| Crystal | Space group | Functional | H2O adsorption energy with the functional used in this calculation [eV] |
|---|---|---|---|
| orthorhombic La2BaO4(001) | Pnma, #62 | r²SCAN+rVV10 | -1.15 |